In experiments on PbTiO3 (distorted CaTiO3 type, P4mm), the formation enthalpy is -2.485 eV/atom (298 K).
Q: What does TPSS give for lead titanate (Amm2, No. 38) (remark: doubtful: it includes the strain energy of another functional's geometry)?
A: The enthalpy of formation is -2.4 eV per atom.

Q: What does rev-vdW-DF2 give for Bi3Sb3Se4S2 (P3m1, No. 156) (pressure: 3 GPa)?
A: The density of states N(E) averaged over approximately EF ± 0.4 eV is 0.173 states/eV per atom.